{"formula": "Sr₃Ga₂O₆(001)", "sg": "P2₁", "xc": "r²SCAN", "ionization potential (IP) [eV]": 5.07}
{"formula": "Ba₂LaTaO₆", "sg": "C2/m", "xc": "HSE", "ΔHf [eV per atom]": -3.19}
{"formula": "olivine Mn₂GeO₄", "xc": "r²SCAN+U, with HSE06's ε∞", "highest phonon frequency at Γ with the non-analytical term correction [cm^-1]": 818}
{"formula": "Zr₈Si", "sg": "I4/mmm", "xc": "r²SCAN", "ΔHf [eV per atom]": -0.14}
{"formula": "Ti3VO", "sg": "Pm-3m", "xc": "r²SCAN", "remark": "the magnetic order is undecided", "magnetic moment per atom [μB/atom]": 0.00}
{"formula": "ZrSnO₄", "sg": "P2/c", "xc": "r²SCAN", "hole self-trapping energy [eV]": 0.731, "self-trapped hole level depth [eV]": 1.93}
{"formula": "TmFe3Si2", "sg": "Pmmn", "case": "(201) surface", "xc": "r²SCAN", "surface energy σ [J m-2]": 2.06}
{"formula": "Ti3Si2", "sg": "P4/mbm", "xc": "r²SCAN+rVV10", "density [g/cm³]": 4.41, "formation energy ΔEcp relative to the most competing phases [meV atom⁻¹]": 12, "cohesive energy Ec [eV per atom]": 5.69, "density of states at the Fermi level [per eV per atom]": 0.74}
{"formula": "TaNi₂Te₂", "sg": "Pnma", "xc": "r²SCAN+rVV10", "magnetic moment per atom [μB/atom]": 0.00}
{"formula": "PdSiSe3", "sg": "C2/m", "xc": "r²SCAN+rVV10", "magnetic moment per atom [μB/atom]": 0.00}
{"formula": "CaCd2Sb2", "sg": "P-3m1", "xc": "r²SCAN+rVV10", "calculated direct band gap [eV]": 0.64}
{"formula": "CsTaI6", "sg": "C2/c", "xc": "an optimally tuned hybrid (PBE-based)", "tuned short-range exact-exchange admixture [%]": 38.6, "position variance ⟨r²⟩ − ⟨r⟩² of the tuning Wannier function [Å²]": 2.75}
{"formula": "Pr₃ScCo₈As₈", "sg": "P4/mmm", "xc": "r²SCAN", "K0 [GPa]": 112}
{"formula": "Th₂Zn₂In", "sg": "Cmmm", "xc": "r²SCAN", "density [g/cm³]": 9.71, "formation energy ΔEcp relative to the most competing phases [meV atom⁻¹]": -13, "cohesive energy Ec [eV per atom]": 3.82, "density of states at the Fermi level [per eV per atom]": 0.65}
{"formula": "PrBi2O4Cl", "sg": "P4/mmm", "case": "(001) surface", "xc": "r²SCAN+rVV10", "remark": "4f levels left out", "E_vac − E_CBM (semilocal DFT) [eV]": 5.42, "ionisation potential from a semi-local functional [eV]": 7.02}
{"formula": "Sc₄Mg₃", "sg": "I4/mmm", "xc": "GGA-PBEsol", "ΔHf [eV per atom]": -0.03}
{"formula": "Sc₃Zn₃O(111)", "sg": "Fd3̄m", "xc": "r²SCAN", "remark": "on the ScZn side of (111), next to Sc and Zn", "E_ads(dissociated H₂, adjacent fragments, r2SCAN) [eV]": -1.97}
{"formula": "LaRhGeO", "sg": "P4/nmm", "xc": "HSE", "calculated electronic band gap [eV]": 0.00}
{"formula": "Zr2TiC2", "sg": "C2/m", "case": "(010) surface", "xc": "r²SCAN", "E_ads(F) from r2SCAN [eV]": -2.853}
{"formula": "Bi₂GeO₅(310)", "sg": "Cmc2₁", "xc": "the study of adsorption in HSE06+D4 (starting from r²SCAN's structures)", "E_ads(H) from HSE06+D4 [eV]": -0.49}
{"formula": "PrVO3", "sg": "Pnma", "xc": "HSE", "remark": "4f levels left out", "calculated direct band gap [eV]": 2.66, "calculated Eg (with SOC) [eV]": 2.65}
{"formula": "CrGeO₄", "sg": "I4₁md", "xc": "HSE", "maximum local magnetic moment [μB]": 1.75, "saturation magnetization [T]": 0.42, "energetic preference for ferromagnetism over the lowest-lying alternative ordering [meV per magnetic atom]": 12}
{"formula": "Lu₂AgAl₃(022̄1)", "sg": "R3̄m", "case": "slab: large", "xc": "the study of adsorption in HSE06+D4 (starting from r²SCAN's structures)", "E_ads(Cl) from HSE06+D4 [eV]": -2.69, "energy of adsorption of OH from the D4-corrected HSE06 hybrid functional [eV]": -2.24, "HSE06+D4 adsorption energy difference ΔE_Cl* − ΔE_OH* [eV]": -0.448}
{"formula": "Sc₄Ir₃Zn", "sg": "I4/mmm", "xc": "r²SCAN", "V/N [Å3/atom]": 16.9}
{"formula": "α-PbO2-type TiO₂", "case": "Zrᵢ center", "xc": "the study of a defect in HSE06 (with r²SCAN's lattice and size correction)", "ionisation energy of the defect's deepest level with respect to the nearer band edge (HSE06) [eV]": 0.91}
{"formula": "LaRhPt₂", "sg": "R3̄m", "xc": "r²SCAN", "calculated electronic band gap [eV]": 0.00}
{"formula": "Mn₃CoSi₄", "sg": "R3", "case": "compare: elements", "xc": "LDA", "DFT-LDA atomic volume [Å3/atom]": 10.69, "LDA-calculated formation enthalpy ΔHf at 0 K [eV per atom]": -0.567, "highest LDA on-site magnetic moment [μB]": 0.17}
{"formula": "BaSrSiS₄", "sg": "P2₁/c", "xc": "r²SCAN", "magnetic moment per atom [μB/atom]": 0.00}
{"formula": "ordered ZnSe₀.₅S₀.₅", "sg": "P4̄m2", "xc": "HSE06+D3", "calculated electronic band gap [eV]": 2.85}
{"formula": "B2 RhZn(211)", "xc": "r²SCAN", "surface energy σ [J m-2]": 2.12}
{"formula": "In₁₂V₃TcO₂₈", "sg": "Imm2", "xc": "HSE", "calculated electronic band gap [eV]": 1.78}
{"formula": "Li3Ni5O10", "sg": "P1", "xc": "r²SCAN+U+rVV10", "ΔHf [eV per atom]": -1.24}